{"formula": "SnTi₂N", "sg": "R3m", "xc": "r2SCAN meta-GGA", "ΔHf [eV per atom]": -1.15}